r²SCAN+rVV10 gives BaAgPS4 (I-4) a density of 3.42 g/cm³.

r²SCAN+U gives YWO4 (Cmmm) a density of 7.13 g/cm³.

r²SCAN gives LaNiSb2 (P4/nmm) a density of 7.43 g/cm³.

r²SCAN+rVV10 predicts that La2FeSi (R3m) has a density of 5.32 g/cm³.

r²SCAN+U gives perovskite gadolinium nickelate (Pnma) a density of 8.08 g/cm³.

r²SCAN gives KF5 (P1) a density of 2.28 g/cm³.

r²SCAN predicts that Sr8Ca3 (C2/m) has a density of 2.35 g/cm³.

r²SCAN+rVV10 predicts that C18H6Ag2N14 (P21/c) has a density of 2.23 g/cm³.

r²SCAN gives Ca2Ni4ZnSn3 (P-4m2) a density of 6.47 g/cm³.

r²SCAN predicts that Ba2BiIrO6 (Fm-3m) has a density of 8.35 g/cm³.

r²SCAN predicts that Sr3Pt8Sn (R3m) has a density of 13.7 g/cm³.

r²SCAN predicts that La2MgPt3P4 (P-4m2) has a density of 9.06 g/cm³.